DFT results

Compound & System & Theory & Remark & Pt 4f7/2 BE (vs. EF, one-point calibration to experiment) [eV] & Pt 4f7/2 core-level shift with respect to the substrate line [eV] \\
\hline
bare Pt(111) & surface Pt atom (bonded to 9 Pt, and to Mo of the adsorbate; 0.2 Å above the adsorbate-free surface's top heavy atom) beside the adsorbed product of the step MoF6 → MoF5* + F*, coverage 0.94 per nm² & RPBE ΔSCF on r2SCAN+rVV10 geometries & its lab check passed, but had no case like this; the program warned about the relaxation's electronic state; the product may have lower forms & 71.60 & 0.54 \\